Simulation summary

We ran BEEF-vdW on neutral nickel on the hafnium site in B1 Hf3 Ni2 Rh3 (space group P$\bar{6}$2m, no. 189) (cell size N$_{atoms}$ = 27) and found that its density of states N(E) averaged over approximately E$_{F}$ ± 0.4 eV is 0.517 states/eV per atom.

We ran SCAN+rVV10 on a substitutional gallium impurity at the cobalt site (6-fold site) in Co7 Ge6 Ti4 (space group Im$\bar{3}$m, no. 229) (1/14 substitution) and found that its density of states N(E) averaged over approximately E$_{F}$ ± 0.4 eV is 0.849 states/eV per atom.

When Y2SiGe2 (space group C2/m) is calculated with vdW-DF-cx, the density of states N(E) averaged over approximately E$_{F}$ ± 0.4 eV is 0.342 states/eV per atom.

We ran vdW-DF3-opt2 on PtPd9Ag2 (space group P4/mmm) and found that its density of states N(E) averaged over approximately E$_{F}$ ± 0.4 eV is 1.355 states/eV per atom.